Calculated properties

1. HfPtS$_{2}$Te$_{2}$, 2D sheet, in-plane uniaxial ε = +1%, ⊥ shortest lattice translation: PET-MAD-S 1.6 (machine-learned potential) energy relative to the unstrained structure 0.427 meV atom⁻¹, uniaxial stress (tension positive) 0.383 N/m
2. Nb4AlN5 (space group C2/m), -1% biaxial strain in the (100) plane: r²SCAN (remark: doubtful) energy relative to the unstrained structure 1.460 meV atom⁻¹
3. BN (space group F-43m), -1% equibiaxial strain in (001): PBE+D4 energy relative to the unstrained structure 3.524 meV atom⁻¹, half-trace of the in-plane stress tensor (compression negative) -9.316 GPa
4. beta-Sn$_{3}$N$_{4}$, uniaxial strain ∥ [0001]: -1.5%: r²SCAN energy relative to the unstrained structure 2.656 meV atom⁻¹, uniaxial tensile stress (negative in compression) -3.495 GPa
5. TiPtSi (space group Pnma), +2.4% equibiaxial strain in (100): r²SCAN energy relative to the unstrained structure 17.95 meV atom⁻¹, half-trace of the in-plane stress tensor (compression negative) 8.043 GPa
6. rhombohedral BaTiO3 (space group R3m), +4.5% biaxial strain in the (0001) plane, other dimensions held: WC energy relative to the unstrained structure 45.42 meV atom⁻¹, half-trace of the in-plane stress tensor (compression negative) 11.42 GPa
7. hexagonal diamond Si, +2.4% equibiaxial strain in (0001): LDA energy relative to the unstrained structure 15.73 meV atom⁻¹, half-trace of the in-plane stress tensor (compression negative) 5.135 GPa
8. Ga2PAs (space group P3m1), +4.5% biaxial strain in the (0001) plane: GFN1-xTB (tight binding) energy relative to the unstrained structure 35.17 meV atom⁻¹, half-trace of the in-plane stress tensor (compression negative) 5.038 GPa
9. Ba$_{2}$SrTi$_{3}$O$_{9}$ (space group Cmmm), uniaxial strain ∥ [100]: +1.2%: PBE energy relative to the unstrained structure 1.454 meV atom⁻¹, uniaxial tensile stress (negative in compression) 3.179 GPa
10. Pb3S2Se (space group P-3m1), -0.75% uniaxial strain along [0001]: SevenNet-0 (machine-learned potential) energy relative to the unstrained structure 0.171 meV atom⁻¹, uniaxial tensile stress (negative in compression) -0.258 GPa
11. Ge3Si5 (space group P3m1), +1.8% shear strain between [1-100] and [11-20]: PET-OMat-S (machine-learned potential) energy relative to the unstrained structure 1.081 meV atom⁻¹, shearing stress (τ) 0.926 GPa
12. Ti$_{2}$PdNiSi$_{4}$ (space group Pm), strained +4.5% in shear between [010] and [001]: PBEsol energy relative to the unstrained structure 9.768 meV atom⁻¹, shearing stress (τ) 4.895 GPa